DFT (r2SCAN) predicts that Ga$_{4}$InPd$_{3}$Ba$_{2}$ (P$\bar{4}$m2) has a hyperbolic window width of 0.00 eV and an average interband contribution to Im(ε) in the 800–2500 nm range of 40.

DFT (r2SCAN) gives PdNi$_{6}$V$_{2}$ (C2/m) a magnetic moment of 0.00 Bohr magnetons per atom.

DFT (r2SCAN) predicts that Cs2SrPa2O7 (I4/mmm) has a computed bandgap energy of 3.51 eV.

r²SCAN+SOC gives AgInF4 (P21/c) a r2SCAN E$_{g}$ w/ SOC of 1.16 eV.

DFT (r2SCAN) gives TbNiGa2 (Cmcm) (remark: 4f levels left out) a computed bandgap energy of 0.00 eV.

DFT (r2SCAN) gives Os$_{4}$CeAs$_{12}$ (Im$\bar{3}$) a cerium 5d occupation number per atom of 2.1, a cerium 4f occupation number per atom of 1.3, an E$_{F}$-referenced center of mass of the occupied Ce 4f partial DOS of -0.72 eV, an osmium 5d occupation number per atom of 7.1, an E$_{F}$-referenced center of mass of the occupied Os 5d partial DOS of -2.43 eV and an arsenic 4s occupation number per atom of 1.6.

DFT (r2SCAN) predicts that Lu5Si3 (P63/mcm) has an Im ε$_{inter}$ at ħω = 0.5 eV of 28, an Im ε$_{inter}$ at ħω = 0.75 eV of 21, an Im ε$_{inter}$ at ħω = 1 eV of 19, an Im ε$_{inter}$ at ħω = 1.25 eV of 20, an Im ε$_{inter}$ at ħω = 1.5 eV of 18 and an Im ε$_{inter}$ at ħω = 2 eV of 22.

DFT (r2SCAN) predicts that Cs$_{2}$MnFe(CN)$_{6}$ (cesium manganese ferrocyanide) (Fm$\bar{3}$m) has a quadrupole asymmetry parameter for nitrogen of 0.00, a N quadrupolar coupling magnitude of 2.85 MHz and a highest ν$_{NQR}$(N) of 2.14 MHz.